Computed values

Within DD-r2SCAN, N on Si's site next to interstitial O in diamond cubic Si (Fd-3m) (in its lowest form at each charge) is found to have a relaxation volume ΔV_rel of the 0 charge state of -7.1 Å3, a minimum dE_f/dε over defect orientations for biaxial tensile strain in the (001) plane, charge state 0 of 46 meV/%, a maximum dE_f/dε over defect orientations for biaxial tensile strain in the (001) plane, charge state 0 of 69 meV/%, a strain sensitivity of the defect formation energy under [110] uniaxial tensile stress, signed minimum over orientations (q = 0) of -95 meV/% and a highest slope of formation energy vs. tensile strain among defect orientations, uniaxial stress along [110], charge 0 of 138 meV/%.